crystal	symmetry	functional	remark	energy relative to the P4/mmm order with 67% unlike pairs [meV/atom]
orthorhombic Al1 Fe2 Ge1	Fmm2	vdW-DF2	doubtful: it includes the strain energy of another functional's geometry	-3.804